Compound  System  Theory  Remark  Dopant or impurity segregation energy, bulk Al substitutional site as zero (negative if trapped) [eV]
Cu-doped Σ19(331)[1-10] symmetric tilt GB of fcc Al  one solute per 0.87 nm² of GB, occupying the Al site that is most compressed  r2SCAN  this method missed its lab check  0.00